Computed values

Sr2NbN3 (space group C2/c), (001) surface, 12.5 Å film | r2SCAN meta-GGA | ionization potential: 4.10 eV